First-principles data

With DFT-r2SCAN, we obtain for Y8P3NSe3 in R-3m, no. 166 a stiffness coefficient c11 of 156 GPa, a stiffness coefficient c12 of 41.4 GPa, a stiffness coefficient c13 of 53.9 GPa, a stiffness coefficient c33 of 130 GPa, a stiffness coefficient c44 of 65.5 GPa and a stiffness coefficient c14 of -19.7 GPa. Calculations on Ti(TeO3)2 in P2_1/c, no. 14 with DFT-r2SCAN yield a stiffness coefficient c11 of 92.8 GPa, a stiffness coefficient c12 of 32.2 GPa, a stiffness coefficient c13 of 18.6 GPa, a stiffness coefficient c22 of 91.8 GPa, a stiffness coefficient c23 of 46.3 GPa and a stiffness coefficient c33 of 49.5 GPa.